DFT results

| formula | space group | case | method | remark | result |
|---|---|---|---|---|---|
| NaICl6 | R-3 | - | vdW-DF-C09 | - | calculated energy band gap 2.01 eV |
| Cu3Rh2Mo3 | Amm2 | - | PET-MAD-S 1.6 (machine-learned potential) | doubtful: it relaxed to a cell whose proportions differ from the given one's by over 8% | bulk modulus B 187 GPa |
| Y2SbSe | C2/m | - | PET-OMat-S (machine-learned potential) | - | frequency of the highest optical mode at Γ in the computed cell 181.2 cm-1 |
| In2CaBaAsP | C2/m | - | M05-2X | - | calculated energy band gap 2.44 eV |
| Mo2CaO4 | I41/amd | uniaxial [100] strain of +3.6%, laterally clamped | PBEsol | - | largest local spin magnetic moment μ_spin 1.182 μ_B; E(ε) − E(0) 16.10 meV/atom; σ (uniaxial, tension positive) 12.10 GPa |
| AuCu3N | Pm-3m | - | optB88-vdW | - | Hill-averaged Poisson ratio 0.370; vL (polycrystal) 4.404 km/s; shear sound speed (polycrystalline) 2.000 km/s; elastic Debye temperature θD 290.2 K |
| InCuAg2 | Imm2 | - | r2SCAN | - | dimensionless electron–phonon coupling λel-ph 0.393; electron MFP at 300 K 15.09 nm |
| Na6OTe2 | P-3m1 | - | r2SCAN+D4 | - | εs 11.0 |
| ZnAsS3 | C2/m | +1.5% biaxial strain in (001), no Poisson relaxation | HSE06+D3 | - | calculated direct band gap 2.875 eV; E(ε) − E(0) 3.626 meV/atom; average of the two in-plane principal stresses (tension taken as positive) 2.036 GPa |
| Li3PTeSe3 | Cm | (100) in-plane biaxial strain of -0.75% | r2SCAN | - | V/N 24.3 Å3/atom |
| Ga2CrS4 | P-3m1 | - | r2SCAN+rVV10 | - | net magnetic moment μ 0.55 Bohr magnetons per atom |
| Sc4Se3O4 | Amm2 | - | OFR2 | doubtful | conduction-band effective mass 0.10 mₑ |
| B1 BaTe | - | (001) in-plane biaxial strain of +1.5% | PBEsol | - | E(ε) − E(0) 4.271 meV/atom; average of the two in-plane principal stresses (tension taken as positive) 1.156 GPa |
| TlBa2SbO6 | I4/m | - | SevenNet-0 (machine-learned potential) | doubtful: the cell is unstable against strain in DFT | bulk modulus B 112 GPa |
| In2GaBi3 | Cm | - | PET-OMAD-S (machine-learned potential) | - | Voigt–Reuss–Hill shear modulus 11.32 GPa; aggregate Young's modulus Y (VRH) 31.45 GPa; Hill-averaged Poisson ratio 0.390; vL (polycrystal) 2.608 km/s; shear sound speed (polycrystalline) 1.109 km/s; elastic Debye temperature θD 123.1 K |
| BSe | R-3m | at 1 gigapascals | HSE06+D3(BJ) | - | V/N 15.1 Å3/atom |
| MnTi3Nb2 | R-3m | - | SCAN+rVV10 | - | density of states N(E) averaged over approximately EF ± 0.2 eV 0.762 states/eV per atom |
| HfSnO4 | Cmmm | at 2.5 GPa | HSE06 | - | calculated direct band gap 4.263 eV |
| cubic perovskite MoBaO3 | Pm-3m | - | HSE12s | - | lowest zone-centre optic mode frequency (negative when imaginary) 149.7 cm-1 |
| InSbSSe2 | P3m1 | - | LDA | - | bulk modulus B 41 GPa |
| GaIn3Sb2As2 | P3m1 | - | MS2 | - | calculated energy band gap 0.00 eV |
| GeSi3 | Pmmn | +3% biaxial strain in the (001) plane, other dimensions held | MN12-SX | - | calculated direct band gap 1.029 eV |
| GaZr2Sb3 | P-4m2 | - | r2SCAN-L | - | density of states N(E) averaged over approximately EF ± 0.2 eV 0.362 states/eV per atom |
| Zn2As2O7 | C2/m | - | GW (G0W0@r2SCAN) | - | calculated direct band gap 5.021 eV |